- Sc8Ag3AuHg2Al2 (Cm): HSE12 (remark: doubtful: it includes the strain energy of another functional's geometry) mixing energy relative to Sc4Ag2HgAl and Sc4Au2HgAl in the R-3m structure -1.878 meV/atom